Simulation summary

B2 ruthenium monoaluminide (space group Pm-3m), neutral Ru vacancy defect (v<sub>Ru</sub>), 32-atom simulation cell by GGA-PBEsol → average outward relaxation of the first-neighbor shell around the defect 0.005 angstrom, maximum atomic displacement in the host lattice 0.011 angstrom
trigonal LaLuO<sub>6</sub>Y<sub>2</sub> (space group P3m1), neutral antisite La on the Y sublattice (La<sub>Y</sub>) (4-fold site), 30-atom simulation cell by GGA-PBEsol → average outward relaxation of the first-neighbor shell around the defect 0.078 angstrom, maximum atomic displacement in the host lattice 0.084 angstrom
monoclinic C<sub>5</sub>Ge<sub>5</sub>Si<sub>2</sub> (space group Pm), neutral antisite C on the Si sublattice (C<sub>Si</sub>) (3-fold site), 24-atom simulation cell by GGA-PBEsol → average outward relaxation of the first-neighbor shell around the defect -0.050 angstrom, maximum atomic displacement in the host lattice 0.331 angstrom
tetragonal LiO<sub>4</sub>Ti<sub>2</sub> (space group I4<sub>1</sub>/amd), neutral Li vacancy defect (v<sub>Li</sub>), 28-atom simulation cell by GGA-PBEsol → average outward relaxation of the first-neighbor shell around the defect 0.049 angstrom, maximum atomic displacement in the host lattice 0.049 angstrom
orthorhombic Ge<sub>3</sub>Ta<sub>5</sub> (space group Fmmm), neutral Ta vacancy defect (v<sub>Ta</sub>) (4-fold site), 32-atom simulation cell by r²SCAN → average outward relaxation of the first-neighbor shell around the defect -0.250 angstrom, maximum atomic displacement in the host lattice 0.252 angstrom
1T-TiS2 (space group P-3m1), neutral S vacancy, under +3% of biaxial strain in the (0001) plane, 27-atom cell by PBE+D3(BJ) → average outward relaxation of the first-neighbor shell around the defect 0.320 angstrom, maximum atomic displacement in the host lattice 0.324 angstrom
trigonal ordered MoS<sub>1.5</sub>Se<sub>0.5</sub> (space group P-3m1), neutral S vacancy defect (v<sub>S</sub>) (site 3 of 3), 36-atom simulation cell by PBE+D3(BJ) → average outward relaxation of the first-neighbor shell around the defect -0.004 angstrom, maximum atomic displacement in the host lattice 0.077 angstrom
InAlAsSb (space group R3m), neutral In-on-Sb antisite, 28-atom cell by GGA-PBE → average outward relaxation of the first-neighbor shell around the defect -0.051 angstrom, maximum atomic displacement in the host lattice 0.250 angstrom
Ga3AlO6 (space group Cm), neutral Al-on-Ga antisite (site 1 of 3), 30-atom cell by GGA-PBE → average outward relaxation of the first-neighbor shell around the defect -0.065 angstrom, maximum atomic displacement in the host lattice 0.088 angstrom
rhombohedral AlO<sub>6</sub>Ti<sub>3</sub> (space group R3), neutral Ti vacancy defect (v<sub>Ti</sub>) (site 1 of 3), 40-atom simulation cell by GGA-PBEsol → average outward relaxation of the first-neighbor shell around the defect 0.137 angstrom, maximum atomic displacement in the host lattice 0.186 angstrom
NbTi3C2Si2 (space group Pmm2), neutral Ti vacancy (site 1 of 3), 32-atom cell by GGA-PBEsol → average outward relaxation of the first-neighbor shell around the defect 0.188 angstrom, maximum atomic displacement in the host lattice 0.207 angstrom
trigonal Ce<sub>2</sub>S<sub>6</sub>Zr (space group P-3m1), neutral antisite Ce on the Zr sublattice (Ce<sub>Zr</sub>), 36-atom simulation cell by GGA-PBEsol → average outward relaxation of the first-neighbor shell around the defect 0.099 angstrom, maximum atomic displacement in the host lattice 0.130 angstrom
ScInAlN3 (space group P3m1), neutral Al vacancy, 24-atom cell by GGA-PBE → average outward relaxation of the first-neighbor shell around the defect 0.145 angstrom, maximum atomic displacement in the host lattice 0.179 angstrom
rhombohedral ordered Ga<sub>0.75</sub>Al<sub>0.25</sub>P<sub>0.5</sub>As<sub>0.5</sub> (space group R3m), neutral antisite As on the P sublattice (As<sub>P</sub>) (site 2 of 2), 32-atom simulation cell by GGA-PBEsol → average outward relaxation of the first-neighbor shell around the defect 0.056 angstrom, maximum atomic displacement in the host lattice 0.075 angstrom
trigonal PtSe<sub>3</sub>TeZr (space group P3m1), neutral Se vacancy defect (v<sub>Se</sub>) (site 2 of 3), 24-atom simulation cell by r2SCAN+D3(BJ) → average outward relaxation of the first-neighbor shell around the defect 0.106 angstrom, maximum atomic displacement in the host lattice 0.152 angstrom
hexagonal B<sub>4</sub>NbW (space group P-6m2), neutral B vacancy defect (v<sub>B</sub>) (site 5 of 6), 48-atom simulation cell by GGA-PBE → average outward relaxation of the first-neighbor shell around the defect -0.078 angstrom, maximum atomic displacement in the host lattice 0.078 angstrom
K2TaNbO6 (space group P4/mmm), neutral K vacancy, 40-atom cell by GGA-PBE → average outward relaxation of the first-neighbor shell around the defect 0.019 angstrom, maximum atomic displacement in the host lattice 0.142 angstrom
cubic Mo<sub>4</sub>ScTa (space group F-43m), neutral antisite Mo on the Sc sublattice (Mo<sub>Sc</sub>), 24-atom simulation cell by GGA-PBE → average outward relaxation of the first-neighbor shell around the defect -0.009 angstrom, maximum atomic displacement in the host lattice 0.015 angstrom
triclinic ordered Sb<sub>2</sub>Se<sub>0.5</sub>Te<sub>2.5</sub> (space group P1), neutral antisite Se on the Sb sublattice (Se<sub>Sb</sub>) (site 1 of 4), 30-atom simulation cell by GGA-PBE → average outward relaxation of the first-neighbor shell around the defect 0.011 angstrom, maximum atomic displacement in the host lattice 0.344 angstrom
tetragonal Al<sub>3</sub>AsSb<sub>2</sub> (space group P-4m2), neutral Sb vacancy defect (v<sub>Sb</sub>) (site 3 of 3), 24-atom simulation cell by GGA-PBE → average outward relaxation of the first-neighbor shell around the defect -0.246 angstrom, maximum atomic displacement in the host lattice 1.159 angstrom
rock salt lead monotelluride, neutral Pb vacancy defect (v<sub>Pb</sub>), 32-atom simulation cell by GGA-PBEsol → average outward relaxation of the first-neighbor shell around the defect 0.006 angstrom, maximum atomic displacement in the host lattice 0.031 angstrom
LiNbO3-type lithium metatantalate, neutral antisite Li on the Ta sublattice (Li<sub>Ta</sub>), 40-atom simulation cell by GGA-PBE → average outward relaxation of the first-neighbor shell around the defect 0.102 angstrom, maximum atomic displacement in the host lattice 0.324 angstrom
CaF2-type platinum dialuminide, neutral antisite Al on the Pt sublattice (Al<sub>Pt</sub>), 48-atom simulation cell by r²SCAN → average outward relaxation of the first-neighbor shell around the defect 0.095 angstrom, maximum atomic displacement in the host lattice 0.095 angstrom
hexagonal ruthenium tribromide (space group P6<sub>3</sub>/mcm), neutral Ru vacancy defect (v<sub>Ru</sub>), +1.2% biaxial strain in the (0001) plane, 24-atom supercell by rev-vdW-DF2 → average outward relaxation of the first-neighbor shell around the defect -0.073 angstrom, maximum atomic displacement in the host lattice 0.272 angstrom